Formula  Space group  System  Method  Remark  Result
CsN2Nb  Fd-3m, No. 227  temperature: 600, bands: hse06, doping: 21  Boltzmann transport with scattering in proportion to the density of states (r2SCAN's bands fitted to HSE06's, with spin-orbit coupling)  -  thermoelectric power for 10²¹ electrons/cm³ at 600 K assuming a relaxation time inversely proportional to the density of states 2 uV/K; thermopower at 600 K for hole doping of 10²¹ cm⁻³ in the DOS scattering model 92 uV/K
BaLa2ZnO5  I4/mcm  -  r2SCAN  without LO-TO splitting  highest-frequency Γ mode without LO–TO splitting 622 1/cm
GeHg2S4  I-42m, No. 121  -  Boltzmann equation in r2SCAN  -  lattice thermal conductivity (κxx + κyy + κzz)/3 at room temperature in r2SCAN 0.58 W/m-K
CaGa2S4  Cccm, No. 66  -  r2SCAN  -  conduction-band density of states effective mass 0.60 m_e; lightest principal electron mass 0.36 m_e; effective electron mass mn* in the direction of largest mass 0.82 m_e; CB to CB+1 separation ΔE at the CBM k-point 1.06 eV; hole density-of-states effective mass 1.89 m_e; mh* along the lightest direction 0.51 m_e
CaPbTi2O6  Amm2  -  G0W0 with spin-orbit coupling  -  calculated energy band gap 4.02 eV
AlCLu  Cmcm, No. 63  -  r2SCAN+rVV10  -  crystal density 7.79 g cm⁻³; decomposition energy (negative if stable) 4 meV per atom; cohesive energy per atom 5.92 eV/atom; density of states at the Fermi level 0.11 per eV per atom
Br4Li2Sb  I4/mmm, No. 139  -  r2SCAN+rVV10, from the optical spectrum  -  free-carrier plasma frequency ωp 4.25 eV
C2CoSc  Amm2, No. 38  -  r2SCAN  -  crystal density 5.10 g cm⁻³; decomposition energy (negative if stable) 2 meV per atom; cohesive energy per atom 6.35 eV/atom; density of states at the Fermi level 0.36 per eV per atom
LiScMg2Sn2  P-4m2  -  r2SCAN, of the electrons alone, at long wavelengths  -  double refraction 0.106; refractive index (RI) 3.640
F7KSc2  Cmmm, No. 65  -  r2SCAN, of the electrons alone  -  refractive index (RI) 1.514; double refraction 0.032
TiTaB4  P6/mmm  -  r2SCAN  -  electrical resistivity at 300 K 5.6 μΩ·cm
ordered Cs0.2Li0.8Cl  Amm2, No. 38  -  r2SCAN, of the electrons alone, at long wavelengths  -  refractive index (RI) 1.576; double refraction 0.004
BaNiSn2  Cmcm  -  r2SCAN  -  calculated energy band gap 0.00 eV
Pb2SnSr  P4/mmm, No. 123  -  PBEsol  -  crystal density 8.81 g cm⁻³; density of states at the Fermi level 0.22 per eV per atom
Li4S2SeZn  I-4m2, No. 119  -  r2SCAN  -  ΔEf -1.27 eV/atom
P2Pd  R-3, No. 148  -  r2SCAN  -  V/N 18.4 Å3/atom